PBE+D3(BJ) run on Sn2S3Se (P3m1), neutral Se-site vacancy (V_Se), (0001) biaxial strain ε = +1%, 24-atom cell, relative to the pure elements finished: defect formation energy = 1.47 eV
PBE run on chalcopyrite zinc germanium arsenide (I-42d), neutral As-site vacancy (V_As), vs. pure elements, 32 atoms/cell finished: defect formation energy = 1.77 eV
PBEsol run on In3GaS6 (R3), neutral In interstitial, 30-atom cell, from the pure elements finished: defect formation energy = 1.29 eV
r2SCAN run on hafnium zirconium nitride (HfZrN2) (P-6m2), neutral N-site vacancy (V_N), vs. pure elements, 36 atoms/cell finished: defect formation energy = 3.80 eV
SevenNet-l3i5 (machine-learned potential) run on intermetallic RbKBa6 (P-6m2), neutral Rb on the Ba site (Rb_Ba) (site 1 of 2), vs. pure elements, 24 atoms/cell finished: defect formation energy = 0.14 eV
MACE-MPA-0 (machine-learned potential) run on GeSi2 (P3m1), neutral Si-site vacancy (V_Si) (site 8 of 8), 36-site supercell, μ_Ge at the Ge-rich limit (remark: doubtful) finished: defect formation energy = 2.97 eV
PBE run on ZnCr2O4 (zinc chromite) (I41/amd), neutral O self-interstitial (O_i), vs. pure elements, 28 atoms/cell finished: defect formation energy = 2.28 eV
WC run on Ga4P3As (Amm2), neutral P interstitial, 32-atom cell, from the pure elements (remark: doubtful: it includes the strain energy of another functional's geometry) finished: defect formation energy = 3.52 eV
SevenNet-l3i5 (machine-learned potential) run on SnSi4Ge5 (Cm), neutral Ge vacancy (site 5 of 5), 30-atom cell, from the pure elements finished: defect formation energy = 1.43 eV
AM05 run on lanthanum copper antimonide (LaCuSb2) (P4/nmm), neutral La-site vacancy (V_La), vs. pure elements, 32 atoms/cell (remark: doubtful: it includes the strain energy of another functional's geometry) finished: defect formation energy = 4.50 eV
PET-OMat-S+D3(BJ) (machine-learned potential) run on 6H-silicon carbide (P63mc), neutral C on the Si site (C_Si) (site 1 of 3), 48-site supercell, μ_C at the C-rich limit finished: defect formation energy = 3.13 eV
r2SCAN run on aluminum gallium nitride (AlGaN2) (P3m1), neutral N on the Al site (N_Al), vs. pure elements, 36 atoms/cell (remark: doubtful: it includes the strain energy of another functional's geometry) finished: defect formation energy = 9.98 eV
PET-MAD-S 1.6 (machine-learned potential) run on mercury zinc telluride (Hg2ZnTe3) (C2), neutral Hg-site vacancy (V_Hg), (100) biaxial strain ε = -2% (indexed on the ordered crystal's axes), 24 atoms per cell, elemental reference states finished: defect formation energy = 0.87 eV
revPBE+D3(BJ) run on SbI3 (antimony triiodide) (P-31m), neutral I-site vacancy (V_I), 24-site supercell, μ_I at the I-rich limit finished: defect formation energy = 2.42 eV
r2SCAN run on In2Ge2O7 (indium germanate) (Fd-3m), neutral Ge-site vacancy (V_Ge), vs. pure elements, 44 atoms/cell finished: defect formation energy = 12.06 eV
PBE run on Ge2SiN4 (I-42d), neutral Ge vacancy, 28-atom cell, from the pure elements (remark: doubtful: it includes the strain energy of another functional's geometry) finished: defect formation energy = 7.68 eV
PBE run on HfTi2CN2 (P3m1), neutral C-site vacancy (V_C), vs. pure elements, 24 atoms/cell finished: defect formation energy = 1.38 eV
optB86b-vdW run on AgI (silver(I) iodide) (I-4m2), neutral I-site vacancy (V_I), 32-atom supercell at +3% equibiaxial strain parallel to (001), Ag-rich growth conditions (remark: doubtful: it includes the strain energy of another functional's geometry) finished: defect formation energy = 2.68 eV
PBEsol run on intermetallic YTaW4 (F-43m), neutral Ta on the W site (Ta_W), vs. pure elements, 24 atoms/cell finished: defect formation energy = 0.09 eV
PBEsol run on Ti2N2ClBr, neutral Br on the Cl site (Br_Cl) in a sheet, vs. pure elements, 24 atoms/cell (remark: doubtful: it includes the strain energy of another functional's geometry) finished: defect formation energy = 0.31 eV
PBE+D3(BJ) run on Rb2SnO2 (P212121), neutral Rb vacancy (4-fold site), 40-atom cell, from the pure elements (remark: doubtful: it includes the strain energy of another functional's geometry) finished: defect formation energy = 2.60 eV
PET-OMAD-S (machine-learned potential) run on Ge5Si3 (P3m1), neutral Si-site vacancy (V_Si) (site 3 of 3), 32-site supercell, μ_Ge at the Ge-rich limit finished: defect formation energy = 2.49 eV
PET-OMAD-S (machine-learned potential) run on tungsten germanide (W2Ge3) (I4/mmm), neutral W-site vacancy (V_W), 25-site supercell, μ_Ge at the Ge-rich limit finished: defect formation energy = 1.53 eV
MACE-MPA-0 (machine-learned potential) run on hafnium zirconium titanium oxide (Hf2ZrTiO8) (Pm), neutral O-site vacancy (V_O) (next to 1 Ti), vs. pure elements, 24 atoms/cell finished: defect formation energy = 5.46 eV